Simulation summary

the reaction MoO2F2* → MoOF2* + O* on Mo(110) precovered with 10.7 F per nm², 1.12 nm² cell by harmonic transition-state theory on rev-vdW-DF2 (remark: this method missed its lab check on clean surfaces' barriers; the layer has a lower arrangement that the search missed; the layer rearranges into a higher form than its reference, and a lower one may exist; only an estimate, as no saddle converged; may be too fast, as any rise to the separated fragments isn't counted) → log10(reaction probability per collision from the gas) at 300 °C, site blocking by the layer ignored 0.0
ordered In₀.₂₅Al₀.₇₅P (No. 215), Ir incorporated on the Al sublattice, alloy with ordered site occupancies by HSE06 → nearest-neighbour Ir–P distance, charge state +2 2.27 Å, off-center distance of the Ir dopant, charge state +2 0.01 Å, nearest-neighbour Ir–P distance, charge state +1 2.29 Å, off-center distance of the Ir dopant, charge state +1 0.03 Å, nearest-neighbour Ir–P distance, charge state 0 2.30 Å, off-center distance of the Ir dopant, charge state 0 0.08 Å
hydroxylated m-ZrO₂(1̄11), 2.3 terminal OH, 2.3 bridging OH and 2.3 H₂O nm⁻², etch step *Zr + *OH + HCl(g) + H2O(g) → *Zr-Cl + H2O(g) + H2O(g) (HCl turning OH into H2O, with H2O as the proton's relay), simulation box with 1.33 nm² in-plane area by r2SCAN+rVV10 (remark: not checked against measurements; no saddle was found; the barrier from the intact adsorbed state is unknown) → activation energy relative to the start of the reaction path 0.00 eV, overall Ea (max. rise from any state to a later one, incl. desorption) 1.65 eV
EtSH adsorbed on GaN(0001), with H on three in four of the top Ga atoms, coverage 0.95 per nm², intact by r2SCAN+rVV10 (remark: the slab has an unscreened polarization field) → surface deformation energy 0.31 eV, adsorbate strain energy (distortion/interaction analysis) 0.03 eV, interaction energy between the deformed adsorbate and the deformed surface -1.78 eV, non-local dispersion part of the adsorption energy -0.30 eV
amorphous indium gallium zinc oxide with an atomic ratio of In:Ga:Zn = 4:1:1, Ga atom (neighbours O at 1.84, 1.85, 1.85 and 1.88 Å; nearest metal In at 3.06 Å), defect-free quenched configuration #7 by r2SCAN ΔSCF (remark: not checked against measurements; a learned potential made the glass) → Ga 2p core-level shift (CLS) from the mean Ga binding energy in the pristine film 0.13 eV
fluorinated α-Al₂O₃(0001) with 5.1 terminal F and 5.1 bridging F per nm², recoil ejection of Al from the surface, outward normal kick of 24.94 eV, Al site with 5 Al-O and 1 Al-F bonds to the surface, 3.24 Å down from the uppermost atom, 1.37 nm² surface cell at 0 K, one trajectory by r2SCAN molecular dynamics → potential energy gained by the system at time 33.89 fs 12.70 eV, potential energy gained by the system at time 39.78 fs 14.67 eV, potential energy gained by the system at time 47.28 fs 15.81 eV, potential energy gained by the system at time 55.07 fs 15.29 eV, potential energy gained by the system at time 61.79 fs 14.73 eV, potential energy gained by the system at time 70.11 fs 15.02 eV
dissociation of adsorbed H₂O₂ into adsorbed OOH and H on the Ir(111) surface precovered with 1.9 MeCp ligands per nm², slab area 1.61 × 10⁻¹⁴ cm² per cell by harmonic transition-state theory on r2SCAN+rVV10//rev-vdW-DF2 (remark: the same calculation in rev-vdW-DF2 missed its lab check on clean surfaces' barriers) → log10(kf/s⁻¹) at 200 °C 9.4, log10(kf/s⁻¹) at 300 °C 10.0, log10(kf/s⁻¹) at 400 °C 10.4
Nb (No. 229), under [111] uniaxial tensile stress by RPBE → true stress in tension at 1% strain 0.53 GPa, true stress in tension at 2.5% strain 1.42 GPa, true stress in tension at 5% strain 2.34 GPa, true stress in tension at 7.5% strain 4.04 GPa, true stress in tension at 10% strain 6.69 GPa, true stress in tension at 12.5% strain 9.54 GPa
the reaction Hf(NH3)F3* → Hf(NH2)F3* + H* on Hf/N-terminated HfN(100) by rev-vdW-DF2 (remark: the barrier may be too low, as DFT didn't follow the whole path) → transition-state N–H bond length for the bond being broken 1.23 Å, magnitude of the TS imaginary frequency with the slab atoms held fixed 887 1/cm, Bader charge on the adsorbate in the transition state (net) -0.66 e, zero-point energy correction to the forward activation energy -0.12 eV
a-InZnO (In:Zn = 5:1), O atom (bonded to 2 In and 1 Zn; 2.73 Å from the defect) at interstitial H (charge +1; as a hydroxyl; nearest metals Zn at 2.5 Å, In at 2.6 Å, In at 2.6 Å, In at 3.0 Å and Zn at 3.2 Å) by LAK on r2SCAN geometries (remark: such values missed their lab check; a learned potential made the glass) → ¹⁷O QCC (C_Q) 4.57 MHz
second intermediate in the aqueous cleavage of the Si-H bond of SiH(SiH3)(OH)-H (a cluster model of silicon) by OH⁻, 3 further explicit waters, etchant at 1 mol/L, associative path; at this point: with the bond broken and a new group on the center by B3LYP-D4/C-PCM → Si–H_LG distance (LG: leaving group) 3.457 Å
monoclinic HfO2 (P21/c), In on Hf's site next to interstitial Li, charge +1, spin 1/2, about C1 symmetry, nucleus: Hf with 7 O at 2.07 to 2.19 Å, 2.16 Å from the atom with the most spin by HSE06 → net spin within the atom's Voronoi cell -0.018 electrons, Ns↑ − Ns↓ in the atom's PAW sphere -0.001 electrons, atomic p spin population ρp (PAW sphere) -0.001 electrons, d contribution to the site's PAW-sphere spin magnetisation -0.018 electrons
MoSi2 (I4/mmm), F trapped at a vacancy of Mo, F next to 1 Si by r2SCAN+rVV10 on rescaled r2SCAN geometries (remark: not checked against measurements) → binding energy of interstitial fluorine to the vacancy excluding ZPE (positive for attraction) 4.36 eV, F–vacancy binding energy (relative to interstitial F, positive for attraction, with r2SCAN ZPE correction) 4.37 eV
oxygen vacancy (V_O) in amorphous indium magnesium oxide with In:Mg = 5:1, over 18 sampled electron-trap-capable sites, EC − EF = 0 eV by HSE06 (relaxed in HSE06) (remark: a learned potential made the glass; not checked against measurements) → fraction of sites with stable charge state +2 100 %
Ni₂Si (No. 62), vacancy-assisted Re migration, Ni-site species + V_Ni pair, cell setting with b < a < c by PBEsol on r2SCAN geometries (remark: not checked against measurements; activation energies built on it missed their lab check) → diffusion barrier along [010] 1.79 eV, upper-bound migration barrier for diffusion in the (100) plane 2.49 eV, upper limit on the migration energy for diffusion in all three dimensions 2.82 eV, highest transition-state energy among the impurity hops, referenced to the ground-state impurity–vacancy complex 1.79 eV
CH₃ on MnP-type RhSi(011) (axes b < a < c), Si termination, precovered with 20.2 Rh per nm², slab area 1.58 × 10⁻¹⁴ cm² per cell by rev-vdW-DF2 → nearest surface Rh distance from adsorbate C 2.01 Å, C–H bond length in the adsorbate 1.10 Å